Computed values

[r2SCAN+rVV10] one-layer GaInSSe2 sheet isostructural with α-In2Se3, atomic layers Se-Ga-S-In-Se counted from the bottom, polar structure (tetrahedral metal below), homogeneous reversal with the lattice fixed, starting from tetrahedral metal below and octahedral above, s is the all-atom path length (remark: not checked against measurements): electrostatic potential step at s = 0.32 Å (vacuum above minus below) = -1.54 V, electrostatic potential step at s = 0.64 Å (vacuum above minus below) = -1.46 V, electrostatic potential step at s = 0.97 Å (vacuum above minus below) = -1.34 V, electrostatic potential step at s = 1.29 Å (vacuum above minus below) = -1.17 V, electrostatic potential step at s = 1.62 Å (vacuum above minus below) = -0.93 V, electrostatic potential step at s = 1.95 Å (vacuum above minus below) = -0.62 V
[PBEsol on HSE06 geometries] amorphous HfO2 on amorphous In2O3, O vacancy with added NH (charge +5; spin moment 1 μB; 1.3 Å into the amorphous In2O3 from the interface; nearest its centre are O at 0.9 Å, H at 1.4 Å and N at 1.4 Å) in a stack (remark: atoms' shifts narrowly missed their lab check; one small model of the interface; includes a wider rearrangement of the stack; atoms move off their sites; the passivant doesn't stay bonded at the defect): initial-state O 1s binding-energy shift caused by the defect (one atom 0.9 Å from the defect's centre) = 3.35 eV, initial-state O 1s binding-energy shift caused by the defect (one atom 1.7 Å from the defect's centre) = 3.41 eV, initial-state O 1s binding-energy shift caused by the defect (one atom 2.3 Å from the defect's centre) = 1.44 eV, initial-state O 1s binding-energy shift caused by the defect (one atom 2.6 Å from the defect's centre) = 0.70 eV, initial-state In 3d binding-energy shift caused by the defect (one atom 2.8 Å from the defect's centre) = 1.06 eV, initial-state In 3d binding-energy shift caused by the defect (one atom 2.9 Å from the defect's centre) = 1.01 eV
[r2SCAN on HSE06 geometries] Ga1 N1, B–Be complex (B_Ga–Be_i), charge +1, spin 1/2, about Cs symmetry, nucleus: Ga with 4 N at 1.93 to 2.08 Å, 2.5 Å from the atom with the most spin, mean of 2 alike (remark: this charge is never the stable one; the isotropic part lacks core polarization; in a test radical the isotropic part was over 25% off the all-electron value): isotropic ⁶⁹Ga hyperfine coupling a = -70.5 MHz, axial ⁶⁹Ga hyperfine coupling b (A∥ = a + 2b) = 9.58 MHz
[r2SCAN meta-GGA] a-InGaO (In:Ga = 1:2), O atom (bonded to 2 In and 1 Ga; 3.34 Å from the defect) at an O vacancy (charge +2; the missing O was bonded to 3 Ga; nearest metals Ga at 2.1 Å, Ga at 2.4 Å, Ga at 2.5 Å, In at 3.2 Å and Ga at 3.3 Å) (remark: not checked against measurements; a learned potential made the glass; without the cell's charged background, about 0.2 eV higher per unit of positive charge; with the core hole its sign may differ): initial-state O 1s binding-energy shift (relative to its element's mean in the defect-free film) = -0.67 eV, initial-state O 1s binding-energy shift (relative to the same atom without the defect) = -0.12 eV
[r2SCAN meta-GGA] amorphous In-Ga oxide (In:Ga = 2:1), O atom (bonded to 3 In; 2.69 Å from the defect) at an O vacancy holding one H (charge +1; as H on metal; the missing O was bonded to 2 In and 2 Ga; nearest metals Ga at 2.0 Å, In at 2.0 Å, In at 2.2 Å, Ga at 2.5 Å and Ga at 3.7 Å) (remark: not checked against measurements; a learned potential made the glass; without the cell's charged background, about 0.2 eV higher per unit of positive charge; with the core hole its sign may differ): initial-state O 1s binding-energy shift (relative to its element's mean in the defect-free film) = -0.51 eV, initial-state O 1s binding-energy shift (relative to the same atom without the defect) = 0.15 eV
[r2SCAN ΔSCF on r2SCAN+rVV10 geometries] Si(100)-(2×1), with one OH and one H on each dimer, and every OH on the same side of the row, surface O atom (bonded to H and Si, and to Si of the adsorbate; donating an H bond to O; level with the adsorbate-free surface's top heavy atom) beside intact adsorbed SiF2, coverage 0.85 per nm² (remark: its lab check passed, but had no case like this; the surface is metastable, as it has a lower form; at best metastable, as a reacted form is lower): core-level O 1s binding energy (from the vacuum level of the adsorbate-free surface, calibrated to one measured line) = 537.70 eV
[a mean-field microkinetic model on optB88-vdW//rev-vdW-DF2 (worse than guessing on published processes)] thermal ALD of MoSi2 on Si-terminated hexagonal MoSi2(10-11) from Mo(N(CH3)2)4, then SiH3CH3, doses: 10 Pa for 2 s then 100 Pa for 10 s, with 5 s purges (remark: this model missed its lab check; growth from the precursor alone may be false; the model has no sink for the precursor's carbon, so any that stays limits growth; saturation is unsure, as dense layers rebuild the surface; unlimited, CVD-like growth from an endless supply of gas, off the film's composition, with solid C favoured; not yet steady): net Mo growth per cycle (200 °C) = 810 atoms/nm², net Si growth per cycle (200 °C) = 0.017 atoms/nm²
[r2SCAN-D4//ωB97X-D3(BJ)] product complex of the gas-phase protolysis Nb((CH3)3CN)(N(CH3)2)3 + (CH3)3CNH2 → Nb((CH3)3CNH)((CH3)3CN)(N(CH3)2)2 + HN(CH3)2, 2S+1 = 1 (remark: not checked against measurements): enthalpy at 298 K relative to the separated reactants = -26.9 kJ/mol
[r2SCAN on r2SCAN+rVV10 geometries] bare (111) slab of bixbyite-phase In2O3, surface In atom (bonded to 5 O, and to Cl of the adsorbate; 0.9 Å below the adsorbate-free surface's top heavy atom; one of 2 alike) beside reacted HCl (split into Cl (on In) and H (on O)), θ = 0.56 nm⁻² (remark: other products may be lower): Bader charge of In (ground state) = 1.91 e, Bader charge of In (with the core hole, counting its charge) = 2.33 e, range of the initial-state In 3d5/2 shifts over the like atoms (highest less lowest) = 0.11 eV
[r2SCAN+rVV10] H/Ru(0001) (1 ML, fcc hollow), Hf atom (in C12H33HfN4, which has no bond to the surface; bonded to 4 N) of reacted Hf(NEtMe)4 (turned into C12H33HfN4 (with H from the slab, with no bond to the surface)), θ = 0.63 nm⁻² (remark: other products may be lower): shortest bond length Hf-N = 1.99 Å, longest bond length Hf-N = 2.34 Å, height above the adsorbate-free surface's top heavy atom = 4.7 Å
[transition-state theory with Eckart tunneling on ωB97M-V//ωB97X-D3(BJ)] the gas-phase protolysis WH2Cp2 + (CH3)2NNH2 → WH(CH3N(CH3)NH)Cp2 + H2 (remark: this method missed its lab check on rates): log10 of the rate constant in cm³ molecule⁻¹ s⁻¹ (100 °C, high-pressure limit) = -52.7, log10 of the rate constant in cm³ molecule⁻¹ s⁻¹ (200 °C, high-pressure limit) = -44.8, log10 of the rate constant in cm³ molecule⁻¹ s⁻¹ (300 °C, high-pressure limit) = -39.6, log10 of the rate constant in cm³ molecule⁻¹ s⁻¹ (400 °C, high-pressure limit) = -35.9
[PW6B95-D3(BJ)//ωB97X-D3(BJ)] gas-phase protolysis TiCpCl3 + N2H4 → Ti(NH2NH)Cl3 + CpH (remark: the same calculation in ωB97M-V missed its lab check on activation energies): activation enthalpy at 298 K (from separated reactants, singlet path) = 92.8 kJ/mol